LAK predicts that SnGe7 (P3m1) has a formation energy of 0.05 eV atom⁻¹.

PET-OMAD-S (machine-learned potential) predicts that As2 Si1 (Pa3̄, no. 205) (with the lattice vectors of SiP₂) has a compression modulus of 195 GPa.

DFT (PBEsol) gives La1 Mn1 P1 S1 (P4/nmm, no. 129) (at 12 GPa) a magnetic moment of 0.42 μB/atom.

DFT (PBE) predicts that a 2D form of In1 Se1 has a calculated electronic band gap of 1.37 eV.